Calculated properties

Crystal; System; Functional; Remark; Result
an extra Cu atom in amorphous GeS2; charge -1, mean over cells' lowest sites; DFT-r2SCAN; "this method missed its lab check; a learned potential made the glass; the guest binds to a flaw of the glass in some cells"; distance from Cu to its nearest atom 2.21 Å
cyclo[C(CH3)(SiH)CHCHCHCH] adsorbed on Si-terminated HfSi(210) (axes b < c < a); -; rev-vdW-DF2; -; "net Bader charge on the adsorbate -0.49 e; work function change on adsorption (one adsorbate per 1.07 nm²) -0.42 eV; highest harmonic wavenumber of the adsorbate 3120 cm-1"
nitrogen-on-oxygen substitutional defect in amorphous indium-gallium-zinc oxide (In:Ga:Zn molar ratio of 3:2:1); O site, originally CN = 3 with r(O–Ga) = 1.86, 1.95 Å and r(O–In) = 2.15 Å; HISS; "a learned potential made the glass; not checked against measurements, and a related check on crystals missed; one site in one model"; "reaction energy of filling the O vacancy (negative if favourable) (from ½N2, charge 0 when empty and -1 when filled, Fermi level at the conduction band minimum) -0.84 eV; reaction energy of filling the O vacancy (negative if favourable) (from ½N2, charge +2 when empty and -1 when filled, Fermi level at the conduction band minimum) -0.57 eV"
a-InGaZnO4 (low density, 5.24 g/cc); "Zn atom (bonded to 4 O; 1.93 Å from the defect) at an O vacancy (charge 0; the missing O was bonded to 2 Ga and 1 Zn; nearest metals Ga at 1.5 Å, Ga at 1.6 Å, Zn at 1.9 Å, Zn at 3.1 Å and Ga at 3.7 Å)"; LAK on r²SCAN geometries; "such values missed their lab check; a learned potential made the glass"; quadrupole coupling C_Q of ⁶⁷Zn -20.6 MHz